Simulation summary

Crystal  System  Theory  Remark  Result
Ru (10-10), bare  reaction Hf(NMe2)4 → C8H23HfN4* + H* (by C-H scission; Hf(NMe2)4 = tetrakis(dimethylamido)hafnium) at a full inhibitor layer of aniline (bound by aniline → C6H6N* + ½ H2; 3.3 per nm²), less one molecule per cell,, A = 0.92 nm², P = 10 Pa  transition-state theory on rev-vdW-DF2//r²SCAN+rVV10  not checked against measurements; assumes that the H is carried off; crowded by its periodic images; its electronic state is in doubt; r2SCAN+rVV10's magnetism here may be an artefact; with estimated vibrations  log10 of the net rate per site in s⁻¹, ignoring competing reactions (150 °C) -2.4; log10 of the net rate per site in s⁻¹, ignoring competing reactions (250 °C) -3.3; log10 of the net rate per site in s⁻¹, ignoring competing reactions (350 °C) -3.9
W (110), bare  bis(diethylamino)silane adsorbed on a full inhibitor layer of butanethiol (bound by BuSH → C4H9S* + ½ H2; 6.1 per nm²), surface cell area 1.48 nm²  r²SCAN+rVV10  -  shortest distance from the molecule's H to an inhibitor's H 2.25 Å; height of the precursor's Si above the undisturbed layer's top heavy atom 5.0 Å; net Bader charge of the adsorbed molecule 0.00 e
low-cristobalite SiO2(101) carrying 4.9 single (non-geminal) silanols per nm²  tricarbonyl(trimethylenemethane)ruthenium adsorbed, surface cell area 1.63 nm²  r²SCAN+rVV10  -  shortest distance from the molecule's O to the surface's H 2.05 Å; net Bader charge of the adsorbed molecule 0.04 e
Cu (100), bare  reaction HfCp(NMe2)3 → Hf(NMe2)3* + C5H5* (HfCp(NMe2)3 = (cyclopentadienyl)tris(dimethylamido)hafnium), A = 1.01 nm², P = 10 Pa  transition-state theory on r²SCAN+rVV10  this method missed its lab check on sticking probabilities; a higher saddle may lie on the way; with estimated vibrations  log10 of the reverse rate constant in s⁻¹ (250 °C) -0.8
amorphous HfO2 with 6.7 OH per nm²  (cyclopentadienyl)tris(dimethylamido)zirconium adsorbed on a full inhibitor layer of butanethiol (bound by BuSH + OH* → C4H9S* + H2O; 3.3 per nm²), less one molecule per cell,, 1.19 nm² cell, gas at 10 Pa  transition-state theory on r²SCAN+rVV10  not checked against measurements; one patch of a glass that a learned potential made; with estimated vibrations  log10 of the equilibrium fractional coverage by the intact molecule, ignoring reactions (250 °C) -6.2
bare TiN(100) surface  bis(ethylcyclopentadienyl)ruthenium adsorbed on a full inhibitor layer of 2,2,6,6-tetramethyl-3,5-heptanedione (enol) (bound by Hthd → C11H19O2* + ½ H2; 1.7 per nm²), less one molecule per cell,, surface cell area 1.78 nm²  rev-vdW-DF2//r²SCAN+rVV10  not checked against measurements  molecular adsorption energy (negative if bound) -1.17 eV
Mo (110), bare  inhibitor layer of hexanethiol (bound by HexSH → C6H13S* + ½ H2), surface cell area 1.54 nm²  r²SCAN+rVV10  this method missed its lab check on layers' densities and losses  reaction energy per added molecule (from 0 to 0.7 per nm²) -3.25 eV
β-Si3N4(0001) with 6.0 × 10¹⁴ cm⁻² OH and 6.0 × 10¹⁴ cm⁻² NH  (benzene)(1,3-cyclohexadiene)ruthenium adsorbed, surface cell area 1.50 nm²  r²SCAN+rVV10  the slab has a lower form  shortest distance from the molecule's Ru to the surface's H 2.64 Å; net Bader charge of the adsorbed molecule 0.07 e
hydroxylated hexagonal La2O3(0001) (10.0 OH/nm²)  reaction [C4H9S]* + Ru(tmm)(CO)3 → [C4H9S]Ru(tmm)(CO)2* + CO (Ru(tmm)(CO)3 = tricarbonyl(trimethylenemethane)ruthenium) at a full inhibitor layer of butanethiol (bound by BuSH + OH* → C4H9S* + H2O; 5.8 per nm²), less one molecule per cell,, surface cell area 1.20 nm²  r²SCAN+rVV10  not checked against measurements; a higher saddle may lie on the way; a spectator ligand has slipped on or left its metal; an unconfirmed saddle; other bonds change too; the slab has a lower form; the surface has many forms, and lower ones may exist  transition-state energy (relative to the separated reactants) 2.66 eV; activation barrier (from the adsorbed state) 3.29 eV
clean C54-TiSi2(001)  reaction C2H3O2* + H2 → AcOH + H* at a full inhibitor layer of acetic acid (bound by AcOH → C2H3O2* + H*; 3.2 per nm²), A = 1.57 nm², P = 10 Pa  transition-state theory on r²SCAN+rVV10  this method missed its lab check on layers' densities and losses; other bonds change too; the loss may only thin the layer; the saddle covers only part of the step; the slab has a lower form  log10 of the net rate per site in s⁻¹, ignoring competing reactions (150 °C) -10.7; log10 of the net rate per site in s⁻¹, ignoring competing reactions (250 °C) -6.9; log10 of the net rate per site in s⁻¹, ignoring competing reactions (350 °C) -4.4; log10 of the net rate per site in s⁻¹, ignoring competing reactions (450 °C) -3.0
a-Si2N2O with mixed termination (1.7 NH2 + 3.4 OH + 3.4 NH per nm²)  tetrakis(dimethylamido)hafnium adsorbed on a full inhibitor layer of (dimethylamino)trimethylsilane (bound by SiMe3(NMe2) + H* → SiC3H9* + C2H7N; 2.5 per nm²), surface cell area 1.18 nm²  r²SCAN+rVV10  one patch of a glass that a learned potential made; the slab has a lower form  shortest distance from the molecule's C to an inhibitor's H 2.65 Å; height of the precursor's Hf above the undisturbed layer's top heavy atom 2.0 Å; net Bader charge of the adsorbed molecule 0.01 e
Si(100)(2×1) saturated with one OH/H pair per dimer (all OH on one side of the row)  reaction Si-H* + RuCp2 → Si-Ru(C5H5)* + CpH (with further changes of bonds; RuCp2 = bis(cyclopentadienyl)ruthenium), surface cell area 1.18 nm²  rev-vdW-DF2//r²SCAN+rVV10  not checked against measurements; the gaseous product is hardly bound there  reaction energy (from the separated reactants to the adsorbed products) 1.35 eV